Calculated properties

According to HSE06, Ti6Sn2O (111) (Fm-3m, no. 225) (t_film = 4.8 Å) (remark: doubtful: it includes the strain energy of another functional's geometry) has a γ_surf of 1.70 J m⁻².
At the HSEsol level, the (100) surface of Mg2ZnO3 (Cmc21) (9.8 Å film) (remark: doubtful: it includes the strain energy of another functional's geometry) shows a γ_surf of 1.51 J m⁻².
At the MACE-MPA-0 (machine-learned potential) level, Ta5Nb2Co6 (10-11) (R-3m, no. 166) (t_film = 4.2 Å) shows a γ_surf of 2.81 J m⁻².
At the PBEsol+SOC level, SrRhF6 (11-20) (R-3m, no. 166) (t_film = 3.6 Å) (remark: doubtful: it includes the strain energy of another functional's geometry) shows a γ_surf of 0.19 J m⁻².
According to GAM, the (11-20) surface of Cd2Zn2S3Te (R3m) (10.1 Å film) (remark: doubtful: it includes the strain energy of another functional's geometry) has a γ_surf of 0.07 J m⁻².
At the r2SCAN level, Nb5In2 (100) (C2/m, no. 12) (t_film = 9.9 Å) shows a γ_surf of 2.00 J m⁻².
According to PBEsol, Na3LaCl6 (11-20) (R-3, no. 148) (t_film = 7.0 Å) has a γ_surf of 0.15 J m⁻².
At the HSE06 level, Ga3AlN2As2 (010) (Cm, no. 8) (t_film = 3.5 Å) (remark: doubtful: it includes the strain energy of another functional's geometry) shows a γ_surf of 0.03 J m⁻².
At the r2SCAN+SOC level, LaRuIrB2 (100) (I-4m2, no. 119) (t_film = 7.8 Å) shows a γ_surf of 2.17 J m⁻².
At the r2SCAN level, Ta4Ir5Zn (101) (P4/mmm, no. 123) (t_film = 11.4 Å) shows a γ_surf of 2.89 J m⁻².
At the rev-vdW-DF2 level, TiBi2 (100) (Fddd, no. 70) (t_film = 5.7 Å) (remark: doubtful: it includes the strain energy of another functional's geometry) shows a γ_surf of 0.66 J m⁻².
According to HSE06, In4GaP4Sb (100) (Imm2, no. 44) (t_film = 8.4 Å) (remark: doubtful: it includes the strain energy of another functional's geometry) has a γ_surf of 0.57 J m⁻².
At the HSE06 level, NiAl5 (11-20) (P-3m1, no. 164) (t_film = 8.4 Å) (remark: doubtful: it includes the strain energy of another functional's geometry) shows a γ_surf of 1.23 J m⁻².
At the HSE06 level, CaIrO3-type NaCoF3 (110) (t_film = 5.7 Å) shows a γ_surf of 0.54 J m⁻².
According to LDA, K2NaNbSe4 (001) (I-42m, no. 121) (t_film = 10.9 Å) (remark: doubtful: it includes the strain energy of another functional's geometry) has a γ_surf of 0.33 J m⁻².
At the r2SCAN+SOC level, the (010) surface of YSbS3 (P21/m) (8.1 Å film) (remark: doubtful: it includes the strain energy of another functional's geometry) shows a γ_surf of 0.49 J m⁻².
According to PBEsol, Sr4PbSe5 (100) (I4/m, no. 87) (t_film = 14.7 Å) has a γ_surf of 0.50 J m⁻².
According to r2SCAN, Cs2TeO2F4 (010) (C2/m, no. 12) (t_film = 12.5 Å) has a γ_surf of 0.26 J m⁻².
At the PBEsol level, Mg2YPd (001) (Cmcm, no. 63) (t_film = 16.5 Å) shows a γ_surf of 1.01 J m⁻².
At the r2SCAN+SOC level, CaZnSn (001) (Pnma, no. 62) (t_film = 11.9 Å) (remark: doubtful: it includes the strain energy of another functional's geometry) shows a γ_surf of 0.90 J m⁻².
At the MACE-MPA-0 (machine-learned potential) level, the (010) surface of ZrCuSn (Pnma) (8.6 Å film) shows a γ_surf of 1.34 J m⁻².
At the r2SCAN level, the (100) surface of ThNCl (P4/nmm) (12.1 Å film) shows a γ_surf of 0.98 J m⁻².
According to r2SCAN+rVV10, AgNi2GaF8 (010) (Cmmm, no. 65) (t_film = 10.1 Å) (remark: doubtful: it includes the strain energy of another functional's geometry) has a γ_surf of 0.56 J m⁻².
At the LDA level, TiNb (001) (P4/nmm, no. 129) (t_film = 19.3 Å) (remark: doubtful: it includes the strain energy of another functional's geometry) shows a γ_surf of 1.84 J m⁻².
According to HSE06, Ca2AuGa (010) (Amm2, no. 38) (t_film = 8.2 Å) (remark: doubtful: it includes the strain energy of another functional's geometry) has a γ_surf of 0.72 J m⁻².
At the MACE-MPA-0 (machine-learned potential) level, the (110) surface of Sc5CoAg4 (P4/mmm) (4.6 Å film) shows a γ_surf of 1.01 J m⁻².
At the PBEsol level, the (100) surface of RbLiZnO2 (I-4m2) (3.5 Å film) shows a γ_surf of 0.52 J m⁻².
At the PBEsol level, L10 CoNi (110) (P4/mmm, no. 123) (t_film = 8.6 Å) shows a γ_surf of 2.80 J m⁻².
At the MACE-MPA-0 (machine-learned potential) level, the (110) surface of Y2CoZn (Fm-3m) (7.2 Å film) shows a γ_surf of 0.99 J m⁻².
At the PBEsol level, CsTlTe (11-20) (P3m1, no. 156) (t_film = 9.9 Å) shows a γ_surf of 0.17 J m⁻².
According to PBEsol+U, CoVO4 (001) (C2/m, no. 12) (t_film = 17.8 Å) (remark: doubtful: it includes the strain energy of another functional's geometry) has a γ_surf of 1.09 J m⁻².
At the r2SCAN level, fcc ruthenium monohydride (110) (t_film = 11.2 Å) shows a γ_surf of 2.39 J m⁻².